Calculated properties

- murdochite-type Ni₆MnO₈ [Fm3̄m], start: r²SCAN+U: spin-polarised G0W0 from r2SCAN+U (with PBEsol+U's spin-orbit coupling added) bandgap from single-shot GW on top of r²SCAN+U with SOC 3.43 eV, CBM spin splitting (G0W0+SOC, r²SCAN+U starting point) 0.63 eV, onset of empty d states above the conduction band bottom in r2SCAN+U-based G0W0 with spin-orbit interaction 0.00 eV